At the rev-vdW-DF2 level, CoCp2 adsorbed on bare cubic TaN(100), distorted (molecular adsorption, coverage 0.65 nm⁻²) (remark: partly dissociated, with a bond stretched by over 18%; the thin slab distorts; the surface is metastable, as it has a lower form) shows a shortest interfacial Co-Ta bond, adsorbate Co to substrate Ta of 2.47 angstrom.